Calculated properties

We ran r²SCAN+rVV10 on rescaled r²SCAN geometries on Cl at a vacancy trap on the Hf sublattice of HfC in Fm$\bar{3}$m (remark: not checked against measurements; the lone vacancy reconstructs, with host C displaced off the lattice sites) and found that its base-10 logarithm of the number of vacancies per host atom needed to bind half of the chlorine atoms at 100 °C is -87.8, its base-10 logarithm of the number of vacancies per host atom needed to bind half of the chlorine atoms at 400 °C is -48.2 and its base-10 logarithm of the number of vacancies per host atom needed to bind half of the chlorine atoms at 800 °C is -29.8. We ran DFT (r2SCAN) on Cl at a vacancy trap on the W sublattice of WSi$_{2}$ in I4/mmm (remark: not checked against measurements) and found that its base-10 logarithm of the number of vacancies per host atom needed to bind half of the chlorine atoms at 100 °C is -82.6, its base-10 logarithm of the number of vacancies per host atom needed to bind half of the chlorine atoms at 400 °C is -46.0 and its base-10 logarithm of the number of vacancies per host atom needed to bind half of the chlorine atoms at 800 °C is -29.1.